Simulation summary

Task: estimate the HISS result for LiNbIrAl (space group F-43m).
Answer: calculated E<sub>g</sub> 0.9 eV

Task: estimate the HSE03 result for W2MoO6 (space group P-31m).
Answer: calculated E<sub>g</sub> 0.0 eV

Task: estimate the HSE06 result for NaAuI<sub>6</sub> (space group P-1).
Answer: calculated E<sub>g</sub> 1.5 eV

Task: estimate the optB88-vdW result for Ca<sub>3</sub>YPt<sub>4</sub> (space group I4/mmm) (+1.5% [001] uniaxial strain).
Answer: calculated E<sub>g</sub> 0.0 eV